MgP₂O₆ (C2/c, no. 15) was studied in r2SCAN+rVV10, where its volume equals 12 Å³/atom. intermetallic LiNi₄Ga (Amm2, no. 38) was studied in GGA-PBE, where its volume equals 11 Å³/atom. Within r²SCAN, NaCuPd₂O₆ (sodium copper palladium oxide) (Cmmm, no. 65) is found to have a volume of 11 Å³/atom. Zr2Co3Sn2 (P-4m2) was studied in r²SCAN, where its volume equals 17 Å³/atom.